First-principles data

Task: estimate the r2SCAN+rVV10, for the best-conducting or the mean polarisation result for In2Sb2Se5 (P-3m1) (remark: above a zero of ε1 at 0.22 eV that is too damped to count).
Answer: lowest plasmon energy for the most conductive or the average polarisation 15.49 eV

Q: What does r2SCAN, for the best-conducting or the mean polarisation give for CrB-type LaGa (Cmcm) (remark: above a zero of ε1 at 0.31 eV that is too damped to count)?
A: The lowest plasmon energy for the most conductive or the average polarisation is 12.33 eV.